DFT results

Compound  Space group  Method  Result
Ca-Pt-Ga compound CaPt3Ga6  #11  r²SCAN  resistivity–mean free path product along the worst axis 39.1 ×10⁻¹⁶ Ω m²
Rh-Pd-Pt compound RhPdPt  #156  r²SCAN  resistivity–mean free path product along the worst axis 6.62 ×10⁻¹⁶ Ω m²; spin polarization of the current 1 %